Simulation summary

compound & space group & case & method & remark & work function [eV] & experiment \\
\hline
(100)-oriented Pt$_2$GaSb surface & Pmn2$_1$, no. 31 & 7.6 Å thick film & DFT-PBEsol & - & 4.66 & - \\
(001)-oriented WMo$_2$Si$_6$ surface & C222, no. 21 & 13.2 Å thick film & DFT-PBEsol & - & 4.28 & - \\
(001)-oriented rock-salt cadmium oxide surface & - & 18.8 Å thick film & DFT-PBEsol & doubtful & 4.93 & - \\
(11$\bar{2}$0)-oriented IrCuAl$_3$ surface & P3m1, no. 156 & 8.4 Å thick film & DFT (LDA) & - & 4.86 & - \\
2H-vanadium disulfide & - & free-standing 2D crystal, 3L & PBE+D3(BJ) & - & 5.98 & - \\
TaMo$_3$N$_4$ & - & thin (10$\bar{1}$0)-oriented layer, approximately 7 Å thick, with P on the outermost N sites & DFT (LDA) & - & 5.20 & - \\
Ru3Rh4 & C2/m & (100) surface, 13.4 Å film & DFT (LDA) & - & 4.83 & - \\
(110)-oriented PtNiCuAl$_3$ surface & P4mm, no. 99 & 4.2 Å thick film & DFT-PBEsol & - & 4.85 & - \\
V3CrO4Br4 & - & sheet & DFT-PBE & - & 5.11 & - \\
(100)-oriented Hf$_4$CN surface & Cmmm, no. 65 & 11.4 Å thick film & DFT-PBE & - & 3.58 & - \\
ZrAs$_2$ (zirconium diarsenide) & Pnma, no. 62 & (001) surface plane, 4.5 Å thick film & DFT-PBEsol & - & 4.86 & - \\
BiSb3Se4Te2 & - & neutral Sb vacancy (site 1 of 3) in a sheet, 20-atom cell & DFT (LDA) & doubtful & 5.83 & - \\
(100)-oriented TiNbGe$_2$Si$_2$ surface & C2, no. 5 & 4.3 Å thick film & DFT-PBEsol & - & 4.41 & - \\
(010)-oriented PtPdGeSi surface & Pmc2$_1$, no. 26 & 6.2 Å thick film & DFT-r2SCAN & - & 4.83 & - \\
(001)-oriented MnP-type nickel monosilicide surface & Pnma, no. 62 & 8.4 Å thick film & DFT-PBE & - & 4.49 & NiSi (Pnma): work function 4.82 eV \\
(010)-oriented Cu$_2$NiSn surface & P2$_1$/m, no. 11 & 8.6 Å thick film & AM05 & - & 4.50 & - \\